Calculations on C trapped at a vacancy in Re (P63/mmc) (C next to 5 Re) with DFT-r2SCAN yield an energy quantum of the softest of the three localised carbon vibrations with the host held fixed of 47 meV, a C LVM energy (middle of 3 modes, fixed host) of 91 meV and an energy of the highest of the three local vibrational modes of C in a frozen host lattice of 94 meV.